Simulation summary

## rhombohedral B1 Cd2 O6 V1 in R3, #146
HSE03 results
calculated Eg: 3.4 eV

## monoclinic Ca1 O6 Pb1 Ti1 Zr1 in Pm, #6, ε_biax = +3% in the (010) plane
SCAN results
remark: doubtful
electron effective mass m*: 1.26 m₀